layer of atomic N on the W(110) surface, 5.3 nitrogen atoms per square nanometer by BEEF-vdW on rescaled rev-vdW-DF2 geometries (remark: the same calculation in rev-vdW-DF2 missed its lab check on pure metals) → mean adsorption energy per N atom (N taken from gaseous NH3 minus 3/2 H2, negative if exothermic) -0.95 eV
a layer of atomic N on the Al-terminated θ-CuAl2(001) surface, 5.5 N atoms/nm² by RPBE on rescaled rev-vdW-DF2 geometries (remark: the same calculation in rev-vdW-DF2 missed its lab check on pure metals) → mean adsorption energy per N atom (N taken from gaseous NH3 minus 3/2 H2, negative if exothermic) -0.31 eV